DFT results

Compound	Space group	System	Functional	Remark	Principal ⁶⁹Ga hyperfine value (smallest in size) [MHz]	Principal ⁶⁹Ga hyperfine value (middle in size) [MHz]	Principal ⁶⁹Ga hyperfine value (largest in size) [MHz]
monoclinic Ga2O3	-	substitutional Rh on the Ga site (RhGa), charge +2, spin 1, on the Ga site with 6 O at a mean 2.00 Å, about Cs symmetry, nucleus: Ga with 4 O at 1.81 to 1.91 Å, 3.38 Å from the atom with the most spin, mean of 2 alike	HSE06 hybrid DFT	the isotropic part lacks core polarization	-8.73	-12.2	-12.4
wurtzite GaN	P63mc	Cd on Ga's site next to Cd on Ga's site, charge -1, spin 1/2, about Cs symmetry, nucleus: Ga with 4 N at 1.92 to 1.96 Å, 5.04 Å from the atom with the most spin, mean of 2 alike	HSE06 hybrid DFT	the isotropic part lacks core polarization	-8.06	-11.1	-11.3
GaP	-	substitutional Cd on the Ga site next to substitutional Cd on the Ga site (CdGa–CdGa), charge -1, spin 1/2, about C2v symmetry, nucleus: Ga with 4 P at 2.30 to 2.37 Å, 2.3 Å from the atom with the most spin, mean of 2 alike	HSE06 hybrid DFT	the isotropic part lacks core polarization	-43.0	-43.0	-46.5
zinc-blende GaAs	F-43m	Ga on As's site next to Si on As's site, charge +1, spin 1, about Cs symmetry, nucleus: Ga with 3 As at 2.43 to 2.46 Å and 1 Ga at 2.58 Å, 2.58 Å from the atom with the most spin	HSE06 hybrid DFT	the ground state is unsure; the isotropic part lacks core polarization	19.0	19.5	90.5